Computed values

Crystal  System  Theory  Remark  Result
bare Cu(111)  ordered monolayer of the phosphonic acid C12H27O3P (R-PO(OH)2 → RPO3* + H2, R = dodecyl), 3.64 molecules per nm², 1 per cell  optB88-vdW on rev-vdW-DF2 geometries  not checked against measurements  monolayer formation energy per molecule from the uncoated substrate and the vapor (negative values favorable) -1.71 eV
bare α-Al2O3(0001)  ordered monolayer of the thiol C6H5F9S (R-SH → RS* + H*, R = 1H,1H,2H,2H-perfluorohexyl, H* on a surface anion), 2.04 molecules per nm², 2 per cell  rev-vdW-DF2  not checked against measurements  monolayer formation energy per molecule from the uncoated substrate and the vapor (negative values favorable) -2.31 eV; grafting energy per unit area from the vapour onto the ungrafted surface (negative = favourable) -4.7 eV/nm²
bare monoclinic HfO2(001) substrate  ordered monolayer of the sulfonic acid C18H38O3S (R-SO3H → RSO3* + H*, R = octadecyl, H* on a surface anion), packing density 2.53 molecules/nm², 2 per supercell  rev-vdW-DF2  not checked against measurements; includes a rearrangement of the surface  monolayer formation energy per molecule from the uncoated substrate and the vapor (negative values favorable) -4.33 eV; grafting energy per unit area from the vapour onto the ungrafted surface (negative = favourable) -11.0 eV/nm²